Calculated properties

interstitial H at the metastable form of the coincidence interface of C54 TiSi2(001) with N-terminated TiN(111), most stable site, one solute atom per 1.38 nm², matched at 7:19 surface cells, rotated by 4.2°, TiN strained by -3.1% and -3.6%, with a the shortest axis and c the longest by DFT (r2SCAN) (remark: an idealized interface, with no sites tried inside the TiN; the clean interface may be only metastable) => shortest H–Ti interatomic distance involving the solute 1.80 Å, shortest H–Si interatomic distance involving the solute 1.94 Å, Q_Bader(H solute) -0.55 e, V_Voronoi of the H solute 9.8 Å³
gas-phase reaction Pt(PMe3)2 → Pt(PMe3) + PMe3 by a collision-limit estimate on CCSD(T)//PBE0-D3(BJ) (remark: not checked against measurements) => upper-limit estimate of log10(k∞ / s⁻¹) at T = 200 °C -4.8, upper-limit estimate of log10(k∞ / s⁻¹) at T = 300 °C -0.7, upper-limit estimate of log10(k∞ / s⁻¹) at T = 400 °C 2.2
Al3Y (P6_3/mmc, no. 194), yttrium self-interstitial (Y_{i}) by DFT (PBEsol) (remark: not checked against measurements) => defect formation energy (effective), E_f^eff, for the on-stoichiometry crystal at 300 °C 4.63 eV
gaseous InCl2(OCH2CF3), name: dichloro(2,2,2-trifluoroethoxo)indium by B2GP-PLYP-D3(BJ)//ωB97X-D3(BJ) (remark: not checked against measurements) => IP_vert 10.97 eV, adiabatic IE 9.97 eV, vertical EA 0.80 eV, adiabatic electron affinity 2.37 eV, first VDE of the corresponding monoanion 3.53 eV
Ru (30-34) (P6_3/mmc, no. 194), unreconstructed stepped surface, (10-11) terraces with closely spaced top two planes, edge termination second lowest in PBEsol energy, with 7-fold coordinated Ru as its least coordinated atom by DFT (PBEsol) (remark: not checked against measurements) => workfunction 4.89 eV; vs measured: Ru (hexagonal close packed, P63/mmc): work function = 4.71 eV
2L PtS2 (antiparallel, AbC CbA), anion positions in capital letters, lowest atomic plane first by r²SCAN+rVV10 (remark: not checked against measurements) => stacking energy with respect to AbC AcB 97.46 meV per unit cell, perpendicular distance between facing atomic planes of neighbouring layers 3.748 Å
clean Si(001)-2×1, strained by +3.0% in its plane, reaction As (second layer) + Si (top layer) → As (top layer) + Si (second layer) (direct exchange between the top two layers; the two bonded atoms swap places directly, with no adatom or vacancy to help), 2.51 nm² cell by RPBE//r²SCAN+rVV10 (remark: not checked against measurements; a bare dimer is flat rather than buckled in some state; a structure isn't fully relaxed; its electronic state is in doubt; on this stretched face a flat dimer may be lower) => reaction energy ΔE -0.48 eV
gaseous V(OH)3, name: trihydroxovanadium by binary-encounter-Bethe (BEB) theory on Hartree-Fock orbitals with an ωB97M-V threshold (remark: not checked against measurements; Hartree-Fock's electronic state may differ from DFT's) => Maxwell-averaged electron ionisation rate coefficient ⟨σv⟩ at Te = 2 eV 1.3e-16 m³/s, Maxwell-averaged electron ionisation rate coefficient ⟨σv⟩ at Te = 3 eV 1.1e-15 m³/s, Maxwell-averaged electron ionisation rate coefficient ⟨σv⟩ at Te = 5 eV 8.2e-15 m³/s, Maxwell-averaged electron ionisation rate coefficient ⟨σv⟩ at Te = 10 eV 4.8e-14 m³/s
InGaZnO4 (amorphous, quench rate = 3 K/ps), Zn atom (bonded to 3 O and 1 H; to 4 O without the defect; 1.93 Å from the defect) at an O vacancy holding one H (charge +1; as H on metal; the missing O was bonded to 1 Ga and 3 Zn; nearest metals Ga at 1.8 Å, Zn at 1.9 Å, Zn at 2.9 Å, Zn at 3.1 Å and Ga at 3.3 Å) by HSE06 on r²SCAN geometries (remark: such values missed their lab check; a learned potential made the glass; includes a lasting rearrangement of the glass) => C_Q(⁶⁷Zn) 30.5 MHz
the gas-phase protolysis ZrF4 + N2H4 → Zr(NH2NH)F3 + HF by CCSD(T)//ωB97X-D3(BJ) (remark: the same calculation in ωB97M-V missed its lab check on transition metals' reaction enthalpies) => enthalpy change of the reaction at 298 K 51.0 kJ mol⁻¹
two-atom system of uncharged Sb and W in free space, lowest-lying state found, classical elastic scattering, repulsive part of the interaction, vs. relative kinetic energy by scalar-relativistic CCSD(T) (remark: not checked against measurements) => momentum-transport cross section for collisions at 100 eV 5.68 Å²
amorphous In-Zn oxide (In:Zn = 1:1), O atom (bonded to 4 In; 3.03 Å from the defect) at interstitial H (charge -1; as H on metal; nearest metals In at 1.8 Å, Zn at 1.9 Å, In at 2.5 Å, In at 2.8 Å and Zn at 2.8 Å) by DFT (r2SCAN) (remark: not checked against measurements; a learned potential made the glass; usually not the lowest form at this charge; without the cell's charged background, about 0.2 eV higher per unit of positive charge; with the core hole its sign may differ) => initial-state chemical shift of the O 1s binding energy from its mean in the defect-free film 0.07 eV, initial-state O 1s core-level binding energy shift relative to the same atom in the defect-free structure -0.27 eV